compound  symmetry  case  method  result
AgBiTi$_2$O$_6$ (10-14) surface  R3  -  r²SCAN+rVV10  surface energy 1.2 J/m²
YAlTeO$_6$  P312  temperature: 300  Boltzmann equation in PET-MAD, on a structure that the potential relaxed and DFT didn't  share of the lattice thermal conductivity that is tunnelling between modes at 300 K by the Boltzmann equation in a learned potential 1.43 %; share of the heat-carrying phonons' scattering that is by four-phonon collisions at 300 K by the Boltzmann equation in a learned potential 2.7 %; free path beyond which half of the heat is carried at 300 K by the Boltzmann equation in a learned potential 46.3 nm; lattice thermal conductivity along a at 300 K by the Boltzmann equation in a learned potential 13.49 W/(m K); lattice thermal conductivity along b at 300 K by the Boltzmann equation in a learned potential 13.49 W/(m K); lattice thermal conductivity along c at 300 K by the Boltzmann equation in a learned potential 11.21 W/(m K)
LiSr$_4$Mg$_7$ON$_7$  P3m1  -  r2SCAN  bulk modulus 98 GPa
CuIr3O8  Cmmm  -  r2SCAN  largest atomic moment 0.78 μB; magnetisation 0.00 T; size of the spin polarisation at Fermi level 0.00 %; lead of parallel spins over the best other order -29.7 meV per magnetic atom